Computed values

| compound | space group | case | theory | shortest distance from B to the nearest B [Å] | shortest distance from B to the nearest Sc [Å] | shortest distance from B to the nearest Al [Å] | shortest distance from Sc to the nearest Sc [Å] | shortest distance from Sc to the nearest Al [Å] | shortest distance from Al to the nearest Al [Å] |
|---|---|---|---|---|---|---|---|---|---|
| Al3Sc | No. 221 | randomly distributed B interstitials, defect-to-lattice-site ratio 2.9:100 | PBEsol | 3.09 | 2.18 | 2.06 | 3.87 | 2.76 | 2.80 |